Calculated properties

P substituting for As in BaTiAs2O8 (P-3) (1 in 6) was studied in r2SCAN, where its calculated width of the largest electronic gap close to EF equals 3.296 eV and its calculated highest occupied to lowest unoccupied eigenvalue gap equals 3.296 eV.

Within HSE06, a (110)-oriented surface of La5PtZn4 (P4/mmm) (7.8 Å thick) (remark: doubtful: it includes the strain energy of another functional's geometry) is found to have a surface energy per unit area of 0.83 J/m².

Within r2SCAN, the Ga_W defect in hP12-tungsten diboride (1/16 substitution) is found to have a substitution energy E_sub of 3.12 eV.

Within optB88-vdW, Sc2Pt2Ga3Al (Cm) (remark: doubtful: it includes the strain energy of another functional's geometry) is found to have an E_form of -0.90 eV atom⁻¹.

Within HSE12, the V_Cu⁰ defect in Sc3CuO (Cmcm) (30-atom host supercell) is found to have a density of states within about 0.4 eV of the Fermi energy of 0.493 states/eV per atom.

A (001) film of Sc5Si2Te2 (about 11 Å thick (on the ordered crystal's own axes)) was studied in PBEsol, where its density of states within about 0.2 eV of the Fermi energy equals 1.028 states/eV per atom.

The V_Fe⁰ defect in K2FeO6I (Fm-3m) (40-atom host supercell) was studied in r²SCAN-L (remark: not the ground state), where its net spin magnetization integrated over the cell equals 17.97 Bohr magnetons and its maximum atom-resolved spin moment equals 3.913 Bohr magnetons.

Within r²SCAN+rVV10, S substituting for O (site 3 of 3) in Sr3MoO6 (P21/c) (1 in 24) is found to have a calculated width of the largest electronic gap close to EF of 2.188 eV and a calculated highest occupied to lowest unoccupied eigenvalue gap of 2.188 eV.

Within HSE06, the (100) surface of LiCl (P42/mnm) (13.1 Å film) is found to have an electron affinity χ of 1.36 eV.

Pt2Ni3Pd3Ge4Si4 (I4mm) was studied in PET-OMat-S (machine-learned potential), where its volume equals 14.4 Å³/atom.

Within r2SCAN, the Pb_Sb defect (site 2 of 4) in a sheet of Sb4Se3Te3 (1/8 substitution) is found to have a maximum atom-resolved spin moment of 0.076 Bohr magnetons.

The Si_i⁰ defect in Sc3Si5 (P31m) (24-atom cell, Sc-rich growth conditions) was studied in TM (remark: doubtful: it includes the strain energy of another functional's geometry), where its defect formation energy equals 2.59 eV.